DFT results

Formula  Symmetry  System  Theory  VBM depth below vacuum [eV]  experiment
wurtzite InSb  P63mc  (11-20) surface, 9.4 Å film  MS2  4.90  InSb (F-43m): ionisation energy = 4.9 eV